First-principles data

Task: estimate the r2SCAN+rVV10 result for C6H5Br3Se (space group C2/c).
Answer: hole mass (along c) 0.33 m_e and hole mass (normal to the bc plane) 0.49 m_e

Q: What does r2SCAN+rVV10 give for C11H13ON4Cl (space group P1)?
A: The hole mass (at 7° from [110]) is 2.0 m_e and the hole mass (at 6° from [1−10]) is 6.3 m_e.

Q: What does r2SCAN+rVV10 give for ErNaCl4 (space group P2/c, monoclinic)?
A: The hole mass (at 20° from a) is 2.3 m_e, the hole mass (at 20° from the normal to the ab plane) is 10 m_e and the hole mass (along b) is 17 m_e.

Task: estimate the r2SCAN+rVV10 result for GaIn2YS6 (space group C2/c, monoclinic).
Answer: hole mass (at 2° from a) 0.58 m_e, hole mass (at 2° from the normal to the ab plane) 1.2 m_e and hole mass (along b) 3.0 m_e

Q: What does r2SCAN+rVV10 give for Gd2Cl5 (space group P21/m)?
A: The hole mass (at 3° from a) is 1.6 m_e, the hole mass (along b) is 2.6 m_e and the hole mass (at 3° from the normal to the ab plane) is 8.4 m_e.

Task: estimate the r2SCAN result for In3PbNa3O8 (space group R-3m, rhombohedral).
Answer: hole mass (in the ab plane) 2.9 m_e and hole mass (along c) 7.9 m_e

Q: What does r2SCAN+rVV10 give for Mg2AgRb3Cl8 (space group P-3m1, trigonal)?
A: The hole mass (in the ab plane) is 5.5 m_e.

Task: estimate the r2SCAN result for RhMgY2O6 (space group R3, rhombohedral).
Answer: hole mass (in the ab plane) 4.2 m_e and hole mass (along c) 3.1 m_e